We ran DD-PBE0 on HSE06 geometries on a substitutional Be dopant (BeSi) in Si (charge -1, spin 1/2, about C3v symmetry, nucleus: Si with 4 Si at 2.36 to 2.38 Å, 5.77 Å from the atom with the most spin, mean of 3 alike) (remark: probably depends on the cell's size) and found that its spin density integrated over the atom's Voronoi cell is 0.029 electrons.
We ran DD-PBE0 on HSE06 geometries on a defect pair of a substitutional O impurity at the C site and a substitutional O impurity at the C site (OC–OC) in 4H-SiC (P6$_3$mc, No. 186) (4H polytype, charge +1, spin 1/2, on the hexagonal site of C and the hexagonal site of C, about C1 symmetry, nucleus: Si with 1 O at 1.68 Å, 2 C at 1.87 to 1.88 Å and 1 Si at 2.36 Å, 3.06 Å from the atom with the most spin) (remark: this charge is never the stable one) and found that its spin density integrated over the atom's Voronoi cell is 0.080 electrons.